| formula | symmetry | case | theory | remark | result |
|---|---|---|---|---|---|
| rhombohedral Ti$_{2}$GeN | R-3m | Ga$_\text{Ge}$, 1/7 substitution | DFT-r2SCAN | - | density of states within about 0.4 eV of the Fermi level 0.619 states/eV per atom |
| rhombohedral Nb$_{2}$Cr$_{3}$Al | R-3m | neutral Al$_\text{Cr}$, cell size N$_{atoms}$ = 24 | DFT-HSE06 | - | density of states within about 0.4 eV of the Fermi level 0.515 states/eV per atom |
| trigonal Ni$_{3}$Cu$_{3}$Al$_{2}$ | P3m1 | - | PBEsol+SOC | - | density of states within about 0.4 eV of the Fermi level 0.799 states/eV per atom; largest spin moment on one atom 0.600 μB; largest orbital moment on one atom, in size 0.050 μB |
| tetragonal FePtCu$_{2}$ | I-4m2 | Pd$_\text{Pt}$, 1/8 substitution | DFT-r2SCAN | - | density of states within about 0.4 eV of the Fermi level 0.565 states/eV per atom; spin polarisation near the Fermi level -56.34 %; net spin moment of the cell 29.29 μB; largest spin moment on one atom 3.342 μB |
| orthorhombic Ca$_{2}$Ti$_{2}$S$_{5}$O | Fmm2 | - | DFT-PBEsol | - | density of states within about 0.4 eV of the Fermi level 0.200 states/eV per atom |
| cubic TaNiCuZn | F-43m | Au$_\text{Zn}$, 1/8 substitution | rev-vdW-DF2 | - | density of states within about 0.4 eV of the Fermi level 0.486 states/eV per atom |
| tetragonal Ti$_{8}$CO$_{4}$ | P-4m2 | N$_\text{O}$ (site 2 of 3), 1/8 substitution | GFN1-xTB (tight binding) | - | density of states within about 0.4 eV of the Fermi level 2.140 states/eV per atom |
| CaPdAs2 | P21/m | Ge substituting for As (4-fold site), 1 in 16 | r2SCAN+SOC | - | density of states within about 0.4 eV of the Fermi level 0.338 states/eV per atom |
| cubic RuCuAl$_{2}$ | Fm-3m | - | SOGGA | - | density of states within about 0.4 eV of the Fermi level 0.417 states/eV per atom |
| CaMgCu | Pbcm | In substituting for Mg, 1 in 8 | DFT-r2SCAN | - | density of states within about 0.4 eV of the Fermi level 0.480 states/eV per atom |
| rhombohedral Sc$_{4}$Rh$_{2}$PtGa | R-3m | Al$_\text{Ga}$, 1/4 substitution | DFT-PBEsol | - | density of states within about 0.4 eV of the Fermi level 0.580 states/eV per atom |
| rhombohedral Y$_{8}$CP$_{3}$S$_{4}$ | R-3m | Cl$_\text{S}$ (site 1 of 2), 1/8 substitution | DFT-r2SCAN | - | density of states within about 0.4 eV of the Fermi level 0.293 states/eV per atom |
| La2Rh4Ge3Si | P-4m2 | - | SOGGA | - | density of states within about 0.4 eV of the Fermi level 0.614 states/eV per atom |
| tetragonal TiCoGe$_{2}$ | P4/nmm | neutral V$_\text{Ge}$ (4-fold site), cell size N$_{atoms}$ = 32 | DFT-r2SCAN | - | density of states within about 0.4 eV of the Fermi level 0.589 states/eV per atom |
| tetragonal MgTiPd | P4/nmm | Ta$_\text{Ti}$, 1/8 substitution | HSE12s | - | density of states within about 0.4 eV of the Fermi level 0.463 states/eV per atom |
| Ba2SrRuO6 | I4/m | P substituting for O (6-fold site), 1 in 24 | DFT-PBEsol | not the ground state | density of states within about 0.4 eV of the Fermi level 0.423 states/eV per atom; spin polarisation near the Fermi level 51.20 %; net spin moment of the cell 6.616 μB; largest spin moment on one atom 1.054 μB |